| compound | system | functional | remark | ligand uptake energy (negative = exothermic) [eV] |
|---|---|---|---|---|
| AlN(0001), with three F for every four top Al atoms | reaction Al* + F* + HCOOH(g) → Al(HCOO)* + HF(g) at a top Al atom (originally bonded to 3 N and 3 F), 1.33 nm² cell | ωB97M-V//r²SCAN+rVV10 | not checked against measurements; the polar slab has an unscreened field | -1.53 |